DFT results

* SrMnH8 (P42/nmc): PBE net magnetic moment 0.0 μB per atom
* CsHg2AlS4 (I-42d, #122): PBE net magnetic moment 0.0 μB per atom
* Li2SnCl6 (P-31c): r2SCAN net magnetic moment 0.0 μB per atom
* Li2Y2Ag (P4/nmm, #129): PBE net magnetic moment 0.1 μB per atom